Computed values

- monoclinic HfO2, La_Hf-Li_i complex, charge +1, spin 1/2, about C1 symmetry, nucleus: Hf with 7 O at 2.01 to 2.21 Å, 2.21 Å from the atom with the most spin: r2SCAN on HSE06 geometries (remark: the isotropic part lacks core polarization) ¹⁷⁷Hf isotropic hyperfine parameter a_iso -10.1 MHz, dipolar ¹⁷⁷Hf hyperfine coupling constant T (A∥ = a_iso + 2T) -0.40 MHz